Simulation summary

Crystal	System	Functional	Total spin population on the Ag atoms [electrons]	Total spin population on the Hf atoms [electrons]	Total spin population on the O atoms [electrons]
monoclinic HfO2	point defect Ag_Hf, charge state 0, total spin 1/2, approximate point group C1	r2SCAN on HSE06 geometries	0.01	-0.03	1.02